Calculated properties

Calculations on near-interface V_O, amorphous SiO2 on 1L MoS2 (3.5 Å into the amorphous SiO2 from interface 2, at a site bonded to 2 Si) with HSE06+D3(BJ) (remark: one site in one model; a metastable level; includes a wider rearrangement of the stack; not converged with the cell's size; this method missed its lab check) yield a vertical level above valence band of monolayer MoS2 (charge +1 to +2) of -0.36 eV, a relaxation energy after the vertical transition (charge +1 to +2) of 1.07 eV and a mass-weighted displacement ΔQ between the charge states (+2/+1) of 4.9 amu^½ Å.